First-principles data

compound  space group  system  method  remark  result
LaYRhCu  F-43m  -  r2SCAN  -  a-axis lattice constant 7.058 Å; calculated density 7.448 g/cm3; mean NN distance 3.056 Å; shortest nearest-neighbor distance 3.056 Å
TiNi12Sb3  P4/mmm  Au substituting for Ni (site 2 of 5), 8.33% Au  r2SCAN  -  a-axis lattice constant 3.792 Å; c-axis length 14.32 Å; mean dopant-site bond length (CN = 12) 2.708 Å; change in cell volume per atom 4.778 %
NpAl4  C2/c  -  PBEsol  not the ground state  a-axis lattice constant 7.474 Å; b-axis length 13.72 Å; c-axis length 4.395 Å
barium strontium sulfide Ba₂SrS₃  P3̄m1  Y_Ba defect, sublattice concentration 1/18  r2SCAN  -  a-axis lattice constant 4.425 Å; c-axis length 10.86 Å; mean dopant-site bond length (CN = 6) 2.869 Å; change in cell volume per atom -1.778 %
Ga3AlN4  Pmm2  O substituting for N (next to 1 Al and 3 Ga), 1 in 16  r2SCAN  -  a-axis lattice constant 3.171 Å; b-axis length 6.342 Å; c-axis length 4.479 Å; mean dopant-site bond length (CN = 4) 2.006 Å; change in cell volume per atom 1.171 %
Nb₃W₂Mo intermetallic  P4mm  -  r2SCAN  -  a-axis lattice constant 3.215 Å; c-axis length 9.743 Å; calculated density 12.24 g/cm3; mean NN distance 2.767 Å; shortest nearest-neighbor distance 2.737 Å
barium zirconium phosphide BaZrP₂  R3̄m  -  r2SCAN  -  a-axis lattice constant 3.993 Å; c-axis length 21.73 Å
CaF2-type CoSi₂  -  Cd_Si defect, 12.5% Cd-doped  r2SCAN  -  a-axis lattice constant 5.431 Å; mean dopant-site bond length (CN = 4) 2.487 Å; change in cell volume per atom 6.668 %
TaWSe₃Te  P3m1  Bi_Ta defect (next to 3 Se and 3 Te), sublattice concentration 1/8  r2SCAN+rVV10  -  a-axis lattice constant 3.447 Å; c-axis length 26.71 Å; mean dopant-site bond length (CN = 6) 2.897 Å; change in cell volume per atom 1.382 %
Zr₃GeN  Cmcm  -  r2SCAN  -  a-axis lattice constant 3.497 Å; b-axis length 11.19 Å; c-axis length 8.636 Å
ordered ZnS₀.₅Se₀.₃₇₅Te₀.₁₂₅  Pmm2  -  HSE06  -  a-axis lattice constant 3.974 Å; b-axis length 15.91 Å; c-axis length 5.610 Å
TaMo₃CN₃  P3m1  -  r2SCAN  -  a-axis lattice constant 2.882 Å; c-axis length 11.49 Å
In₄Al₂P₃As₃  Pmm2  Sn_P defect (site 2 of 3), sublattice concentration 1/6  r2SCAN  -  a-axis lattice constant 4.169 Å; b-axis length 4.147 Å; c-axis length 17.98 Å; mean dopant-site bond length (CN = 4) 2.696 Å; change in cell volume per atom 3.125 %
ScAsO₃  R3m  Ge_As defect, sublattice concentration 1/7  r2SCAN  -  a-axis lattice constant 5.763 Å; c-axis length 7.648 Å; mean dopant-site bond length (CN = 3) 1.813 Å; change in cell volume per atom 0.322 %
Zr₅InPb₃ intermetallic  P6₃/mcm  Zn_In defect, sublattice concentration 1/4  r2SCAN  -  a-axis lattice constant 8.870 Å; c-axis length 6.002 Å; mean dopant-site bond length (CN = 8) 2.844 Å; change in cell volume per atom -0.987 %
TiPdPb intermetallic  F4̄3m  Sb_Pb defect, sublattice concentration 1/8  r2SCAN  -  a-axis lattice constant 6.258 Å; mean dopant-site bond length (CN = 4) 2.643 Å; change in cell volume per atom -0.482 %